{"compound": "HfVNi₂", "space_group": "P4/mmm", "method": "DFT-r2SCAN", "remark": "doubtful: it includes the strain energy of another functional's geometry", "enthalpy of formation [eV atom⁻¹]": -0.16}
{"compound": "BaSrHf₂Pd₄Bi₄", "space_group": "R3m", "method": "DFT-PBEsol", "enthalpy of formation [eV atom⁻¹]": -0.64}
{"compound": "Fe₃TeO₆", "space_group": "R3", "method": "rSCAN", "remark": "doubtful: it includes the strain energy of another functional's geometry", "enthalpy of formation [eV atom⁻¹]": -1.34}
{"compound": "RuAg", "space_group": "P6₃/mmc", "method": "MACE-MPA-0 (machine-learned potential)", "enthalpy of formation [eV atom⁻¹]": 0.54}
{"compound": "HfNb3N4", "space_group": "C2/c", "method": "DFT-r2SCAN", "enthalpy of formation [eV atom⁻¹]": -1.50}
{"compound": "Cd₃SeTe₂", "space_group": "C2/m", "method": "PET-MAD-S 1.6 (machine-learned potential)", "enthalpy of formation [eV atom⁻¹]": -0.48}
{"compound": "Ta₃Cu", "space_group": "Pm3̄m", "method": "PW91", "remark": "doubtful: it includes the strain energy of another functional's geometry", "enthalpy of formation [eV atom⁻¹]": 0.16}
{"compound": "Ta2GeSi3", "space_group": "C2", "method": "SevenNet-0 (machine-learned potential)", "enthalpy of formation [eV atom⁻¹]": -0.40}
{"compound": "HfWO₅", "space_group": "Pmn2₁", "method": "DFT-PBE", "remark": "doubtful: it includes the strain energy of another functional's geometry", "enthalpy of formation [eV atom⁻¹]": -2.71}
{"compound": "CdSn₂O₅", "space_group": "Cmcm", "method": "revTPSS", "remark": "doubtful: it includes the strain energy of another functional's geometry", "enthalpy of formation [eV atom⁻¹]": -1.55}
{"compound": "HfZrO₄", "space_group": "Pc", "method": "SevenNet-0+D3(BJ) (machine-learned potential)", "enthalpy of formation [eV atom⁻¹]": -3.54}
{"compound": "perovskite CdSnO₃", "method": "DFT (LDA)", "remark": "doubtful: it includes the strain energy of another functional's geometry", "enthalpy of formation [eV atom⁻¹]": -1.78}
{"compound": "TiWO₅", "space_group": "I4mm", "method": "DFT-PBE", "enthalpy of formation [eV atom⁻¹]": -2.42}
{"compound": "Sc₂Sb₂SeTe₅", "space_group": "Cm", "method": "PET-MAD-S 1.6 (machine-learned potential)", "remark": "doubtful: it includes the strain energy of another functional's geometry", "enthalpy of formation [eV atom⁻¹]": -0.66}
{"compound": "Er₂Mn₂Ge₃", "space_group": "Cmcm", "method": "DFT-PBE", "enthalpy of formation [eV atom⁻¹]": -0.50}
{"compound": "WReSeTe3", "space_group": "P3m1", "method": "MACE-MPA-0 (machine-learned potential)", "remark": "doubtful: it includes the strain energy of another functional's geometry", "enthalpy of formation [eV atom⁻¹]": -0.03}
{"compound": "La₂CuP₂Se", "space_group": "P6̄m2", "method": "MACE-MPA-0 (machine-learned potential)", "enthalpy of formation [eV atom⁻¹]": -1.01}
{"compound": "BaSrHfNbO₆", "space_group": "Pmmm", "method": "DFT-PBE", "enthalpy of formation [eV atom⁻¹]": -3.10}
{"compound": "WSnS2Se2", "space_group": "Cm", "method": "PET-MAD-S 1.6 (machine-learned potential)", "remark": "doubtful: it includes the strain energy of another functional's geometry", "enthalpy of formation [eV atom⁻¹]": -0.30}
{"compound": "HgS", "space_group": "P6₃mc", "system": "starting from P63mc structure 1", "method": "DFT-PBEsol", "enthalpy of formation [eV atom⁻¹]": -0.17, "experimental value": "HgS (cinnabar, P3121): formation enthalpy -13.9 kcal/mol (298 K)"}
{"compound": "MgCdZnO3", "space_group": "Cmc21", "method": "rSCAN", "remark": "doubtful: it includes the strain energy of another functional's geometry", "enthalpy of formation [eV atom⁻¹]": -1.93}
{"compound": "Cd5Hg3S7Se", "space_group": "R3m", "method": "PET-OMat-S (machine-learned potential)", "enthalpy of formation [eV atom⁻¹]": -0.45}
{"compound": "Sc₄AlInN₆", "space_group": "C2/m", "method": "DFT-PBE", "enthalpy of formation [eV atom⁻¹]": -1.33}
{"compound": "RuCoAl2", "space_group": "I4/mmm", "method": "revPBE", "remark": "doubtful: it includes the strain energy of another functional's geometry", "enthalpy of formation [eV atom⁻¹]": -0.59}
{"compound": "Zr2SSe3", "space_group": "P3m1", "method": "MACE-MPA-0+D3(BJ) (machine-learned potential)", "enthalpy of formation [eV atom⁻¹]": -1.43}
{"compound": "ScB₂N₃", "space_group": "Fmm2", "method": "DFT (LDA)", "enthalpy of formation [eV atom⁻¹]": -1.19}
{"compound": "Cs₂Sn₂Cl₃I₃", "space_group": "P4̄m2", "method": "DFT-PBE", "remark": "doubtful: it includes the strain energy of another functional's geometry", "enthalpy of formation [eV atom⁻¹]": -1.24}
{"compound": "SrSc2TiO6", "space_group": "R32", "method": "BLYP", "enthalpy of formation [eV atom⁻¹]": -3.36}
{"compound": "ZnCdO₂", "space_group": "P4/mmm", "method": "DFT-r2SCAN", "enthalpy of formation [eV atom⁻¹]": -1.28}
{"compound": "Fe2Co2PdNi3", "space_group": "Pmm2", "method": "PET-OMat-S (machine-learned potential)", "enthalpy of formation [eV atom⁻¹]": -0.04}
{"compound": "ZrTiNbN₃", "space_group": "P3m1", "method": "PET-OMat-S (machine-learned potential)", "enthalpy of formation [eV atom⁻¹]": -1.49}
{"compound": "Na₂InScF₆", "space_group": "Fm3̄m", "method": "PET-MAD-S 1.6 (machine-learned potential)", "enthalpy of formation [eV atom⁻¹]": -3.03}